According to r2SCAN with spin–orbit coupling, BiTeSe (C2/m) (remark: The undoped crystal's own electrons and holes change the coefficient by 10 μV/K or more up to 10¹⁹ per cm³ at 600 K and up to 10²⁰ at 900 K, and the second set's often at heavier doping and lower temperature too. Those values hang on the gap, and on giving electrons and holes the same relaxation time. r2SCAN usually makes a gap too narrow. HSE06 gives these bands a gap of 0.33 eV) has a undoped Seebeck coefficient (best conducting, 300 K) of 171 μV/K, a undoped Seebeck coefficient (best conducting, 600 K) of -43 μV/K, a undoped Seebeck coefficient (best conducting, 900 K) of -116 μV/K, a undoped Seebeck coefficient (second, 300 K) of -7 μV/K, a undoped Seebeck coefficient (second, 600 K) of 103 μV/K and a undoped Seebeck coefficient (second, 900 K) of 122 μV/K.

At the r²SCAN level, double perovskite Ba2MgTeO6 shows a highest mode slope of 6.5 cm-1/GPa, a highest mode Gruneisen parameter of 1.13, a least Gruneisen parameter of modes from 50 cm-1 of 0.69 and a bulk modulus of 126 GPa.